Simulation summary

At the RPBE//rev-vdW-DF2 level, the reaction CHCHCHCHCH* + O* → CHCHCCHCH* + OH* on Mo(110) (remark: not checked against measurements) shows a reaction energy (each species adsorbed separately) of 0.73 eV.
According to optB88-vdW//rev-vdW-DF2, the reaction CCC* → C2* + C* on Ru(10-15) (remark: not checked against measurements) has a reaction energy (each species adsorbed separately) of -0.82 eV.